Computed values

(2×1)-reconstructed Si(100) surface with each dimer atom capped by a single H, etch step (*Si)SiBr3 + HBr(g) → *SiH + SiBr4(g) (HBr breaking the last Si-Si back bond; once the site has reacted with 2 HBr), in-plane cell area of 1.18 nm²; r2SCAN+rVV10 (remark: may include the relief of strain in an etched pit); final-state length of the newly formed Si–H bond: 1.48 angstrom